Simulation summary

| compound | space group | method | remark | total magnetic moment per atom [μB/atom] |
|---|---|---|---|---|
| Zr₂Ti₂Co₂Al₅ | P2/m | r2SCAN meta-GGA | - | 0.00 |
| aluminum arsenite | R3̄ | optB86b-vdW | - | 0.00 |
| Pd₈Si₂P | C2/m | r2SCAN meta-GGA | - | 0.00 |
| pseudobrookite ferric titanate | - | HSE06 hybrid DFT | - | 0.00 |
| alpha-zinc silicate | - | HSE06 hybrid DFT | - | 0.00 |
| BiCo8O4(PO4)3F4 | P1 | r2SCAN+U | - | 0.00 |
| Mg₂In₂S₅ | P3̄m1 | r2SCAN meta-GGA | - | 0.00 |
| NbW | Cmmm | r2SCAN meta-GGA | - | 0.00 |
| YTa₆₃N₆₄ | Fm3̄m | DFT (PBEsol) | - | 0.00 |
| Fe₉CoAl₄ | R3̄m | r2SCAN meta-GGA | - | 1.64 |
| CuCrP2S6 | C2/c | r2SCAN+rVV10 | the magnetic order is undecided | 0.00 |
| KNi2Ge2 | I4/mmm | r2SCAN meta-GGA | - | 0.00 |
| Co₂Al | P4/mmm | r2SCAN meta-GGA | - | 0.83 |
| cubic perovskite cesium calcium fluoride | Pm3̄m | r2SCAN+rVV10 | - | 0.00 |
| thulium stannate | Fd3̄m | HSE06 hybrid DFT | 4f moments left out | 0.00 |
| AcAl₃ | P6₃/mmc | r2SCAN meta-GGA | - | 0.00 |
| Ba₂Ca₂Bi₃ | Fdd2 | r2SCAN+rVV10 | - | 0.00 |
| SnGe₂₃O₄₈ | C2 | r2SCANh | - | 0.00 |
| Tl₂SnAs₂O₆ | P3̄m1 | r2SCAN+rVV10 | - | 0.00 |
| strontium azide | Fddd | HSE06 hybrid DFT | - | 0.00 |
| LaIr₂B₂C | I4/mmm | DFT (PBEsol) | - | 0.00 |
| HfTaN₂ | Pbcm | r2SCAN meta-GGA | - | 0.00 |
| LiNi3O4 | C2/m | r2SCAN+U | - | 0.12 |
| Rb₂CrF₈ | Pnma | r2SCAN+rVV10 | - | 0.00 |
| orthorhombic perovskite yttrium cobaltite | - | r2SCAN+rVV10 | - | 0.00 |
| Sc₂TiIr₅B₂ | P4/mbm | r2SCAN meta-GGA | - | 0.00 |
| InSnBi | Pnma | r2SCAN+rVV10 | - | 0.00 |
| La₄ThN₄ | R3̄m | r2SCAN meta-GGA | the magnetic order is undecided | 0.10 |
| BaCa₃Ni₄(SO₄)₈ | C2 | r2SCAN+U | - | 0.00 |
| Sc₄TlAl | P6̄m2 | r2SCAN meta-GGA | - | 0.30 |
| PrAsTe | Pnma | r2SCAN+rVV10 | 4f moments left out | 0.00 |
| Ta₃O₂ | Aem2 | HSE06 hybrid DFT | - | 0.00 |